ZnIn4P4S (R3m), interstitial H; the study of a defect (r²SCAN, against HSE06's band edges); formation energy of the defect with the Fermi level at mid-gap, under growth conditions that favour it: 1.43 eV
Ba5Si8O21 (C2/c), N replacing O; the study of a defect (r²SCAN, against HSE06's band edges); formation energy of the defect with the Fermi level at mid-gap, under growth conditions that favour it: 1.62 eV
Cu2InGaTe2Se2 (C2), interstitial Cd; the study of a defect (r²SCAN+rVV10, against HSE06's band edges); formation energy of the defect with the Fermi level at mid-gap, under growth conditions that favour it: 2.28 eV; energy to form the interstitial from its elemental reservoir at a mid-gap Fermi level: 1.62 eV
GeSiS4 (I-4), Co replacing Ge; the study of a defect (r²SCAN, against HSE06's band edges); formation energy of the defect with the Fermi level at mid-gap, under growth conditions that favour it: 1.43 eV
MgZnSi2As4 (I-4), Ir replacing Si; the study of a defect (r²SCAN, against HSE06's band edges); formation energy of the defect with the Fermi level at mid-gap, under growth conditions that favour it: 2.95 eV; E_form (lowest-energy defect site, midgap EF, growth conditions favouring the defect): 2.95 eV
Ca6Sn2O (Fm-3m), interstitial Na; the study of a defect (r²SCAN, against HSE06's band edges); formation energy of the defect with the Fermi level at mid-gap, under growth conditions that favour it: 2.60 eV; energy to form the interstitial from its elemental reservoir at a mid-gap Fermi level: 2.60 eV
BeSnAsP (Cc), Sb replacing As; the study of a defect (r²SCAN, against HSE06's band edges); formation energy of the defect with the Fermi level at mid-gap, under growth conditions that favour it: 0.37 eV
Ba2CdTe3 (Pnma), K replacing Ba; the study of a defect (r²SCAN+rVV10, against HSE06's band edges, with one trapped carrier's self-interaction removed); formation energy of the defect with the Fermi level at mid-gap, under growth conditions that favour it: -0.30 eV
ilmenite-type ZnTiO3, interstitial F; the study of a defect (r²SCAN, against HSE06's band edges); formation energy of the defect with the Fermi level at mid-gap, under growth conditions that favour it: 2.36 eV; energy to form the interstitial from its elemental reservoir at a mid-gap Fermi level: -0.44 eV
Ca5Al2Sb6 (Pbam), interstitial H; the study of a defect (r²SCAN+rVV10, against HSE06's band edges); formation energy of the defect with the Fermi level at mid-gap, under growth conditions that favour it: 1.30 eV
Ag2CdGeTe3Se (Cm), interstitial Cu; the study of a defect (r²SCAN+rVV10, against HSE06's band edges); formation energy of the defect with the Fermi level at mid-gap, under growth conditions that favour it: 0.90 eV; energy to form the interstitial from its elemental reservoir at a mid-gap Fermi level: 0.63 eV
Ba2Y2O5 (C2/m), interstitial N; the study of a defect (r²SCAN, against HSE06's band edges); formation energy of the defect with the Fermi level at mid-gap, under growth conditions that favour it: 4.40 eV; energy to form the interstitial from its elemental reservoir at a mid-gap Fermi level: 3.37 eV
Ba2Bi2O5 (P21/c), interstitial Ni; the study of a defect (r²SCAN, against HSE06's band edges); formation energy of the defect with the Fermi level at mid-gap, under growth conditions that favour it: 1.33 eV; energy to form the interstitial from its elemental reservoir at a mid-gap Fermi level: 1.33 eV
10H-SiC (P3m1), interstitial Na; the study of a defect (r²SCAN, against HSE06's band edges); formation energy of the defect with the Fermi level at mid-gap, under growth conditions that favour it: 5.28 eV; energy to form the interstitial from its elemental reservoir at a mid-gap Fermi level: 5.28 eV
Ag2GeSeS2 (Cmc2_1), Co replacing Ag; the study of a defect (r²SCAN, against HSE06's band edges); formation energy of the defect with the Fermi level at mid-gap, under growth conditions that favour it: 0.45 eV
ZnIn2SnAs4 (I-42m), interstitial C; the study of a defect (r²SCAN+rVV10, against HSE06's band edges); formation energy of the defect with the Fermi level at mid-gap, under growth conditions that favour it: 4.40 eV; energy to form the interstitial from its elemental reservoir at a mid-gap Fermi level: 4.40 eV
Ga7AlAs8 (F-43m), Sn replacing As; the study of a defect (r²SCAN, against HSE06's band edges); formation energy of the defect with the Fermi level at mid-gap, under growth conditions that favour it: 0.85 eV; E_form (lowest-energy defect site, midgap EF, growth conditions favouring the defect): 0.85 eV
Zr5Ti7O24 (Pc), interstitial Be; the study of a defect (r²SCAN, against HSE06's band edges); formation energy of the defect with the Fermi level at mid-gap, under growth conditions that favour it: -1.37 eV; energy to form the interstitial from its elemental reservoir at a mid-gap Fermi level: -3.32 eV
cubic AlP, Fe replacing Al; the study of a defect (r²SCAN, against HSE06's band edges); formation energy of the defect with the Fermi level at mid-gap, under growth conditions that favour it: 1.53 eV
ZnIn2SnSb4 (I-42m), interstitial Te; the study of a defect (r²SCAN, against HSE06's band edges); formation energy of the defect with the Fermi level at mid-gap, under growth conditions that favour it: 2.39 eV; energy to form the interstitial from its elemental reservoir at a mid-gap Fermi level: 1.66 eV
wurtzite-stannite Cu2HgGeS4 (Pmn21), interstitial Zn; the study of a defect (r²SCAN, against HSE06's band edges); formation energy of the defect with the Fermi level at mid-gap, under growth conditions that favour it: 2.35 eV; energy to form the interstitial from its elemental reservoir at a mid-gap Fermi level: 0.87 eV
pyrophyllite dehydroxylate (Al2Si4O11), vanadium replacing Si; the study of a defect (r²SCAN+rVV10, against HSE06's band edges); formation energy of the defect with the Fermi level at mid-gap, under growth conditions that favour it: 1.02 eV
Ag2Zn(CO3)2 (R-3), Ga replacing C; the study of a defect (r²SCAN, against HSE06's band edges, with one trapped carrier's self-interaction removed); formation energy of the defect with the Fermi level at mid-gap, under growth conditions that favour it: 2.55 eV
Zn2Ga2O5 (R3m), interstitial Fe; the study of a defect (r²SCAN, against HSE06's band edges); formation energy of the defect with the Fermi level at mid-gap, under growth conditions that favour it: 0.47 eV; energy to form the interstitial from its elemental reservoir at a mid-gap Fermi level: 0.47 eV
La4Bi2O9 (P1), Pb replacing Bi; the study of a defect (r²SCAN, against HSE06's band edges, with one trapped carrier's self-interaction removed); formation energy of the defect with the Fermi level at mid-gap, under growth conditions that favour it: -0.03 eV
YCuW2O8 (P2/c), N replacing O; the study of a defect (r²SCAN, against HSE06's band edges, with one trapped carrier's self-interaction removed); formation energy of the defect with the Fermi level at mid-gap, under growth conditions that favour it: 2.46 eV
HfZr3O8 (I-42m), interstitial Ag; the study of a defect (r²SCAN, against HSE06's band edges); formation energy of the defect with the Fermi level at mid-gap, under growth conditions that favour it: 4.94 eV; mid-gap formation enthalpy ΔHf of the Ag interstitial (Δμ_Ag = 0 relative to the element): 4.94 eV
zincblende MgTe, interstitial O; the study of a defect (r²SCAN+rVV10, against HSE06's band edges, with one trapped carrier's self-interaction removed); formation energy of the defect with the Fermi level at mid-gap, under growth conditions that favour it: 1.82 eV; energy to form the interstitial from its elemental reservoir at a mid-gap Fermi level: -2.27 eV
Ag2InBSe4 (I-4), interstitial H; the study of a defect (r²SCAN, against HSE06's band edges); formation energy of the defect with the Fermi level at mid-gap, under growth conditions that favour it: 1.49 eV
As4S4 (C2/c), interstitial H; the study of a defect (r²SCAN+rVV10, against HSE06's band edges); formation energy of the defect with the Fermi level at mid-gap, under growth conditions that favour it: 1.59 eV
WMoO6 (Amm2), Zr replacing Mo; the study of a defect (r²SCAN, against HSE06's band edges); formation energy of the defect with the Fermi level at mid-gap, under growth conditions that favour it: 3.07 eV
B1 MgS, Li replacing Mg; the study of a defect (r²SCAN, against HSE06's band edges, with one trapped carrier's self-interaction removed); formation energy of the defect with the Fermi level at mid-gap, under growth conditions that favour it: -0.43 eV